{"compound": "BaTa2O6", "space_group": "Amm2", "experiment": "BaTa2O6 (orthorhombic): band gap 4.1 eV", "method": "G0W0 with spin-orbit coupling", "computed band-gap energy [eV]": 4.2}
{"compound": "RbLi3TiS4", "space_group": "R3m", "method": "an optimally tuned hybrid with spin-orbit coupling", "computed band-gap energy [eV]": 5.2}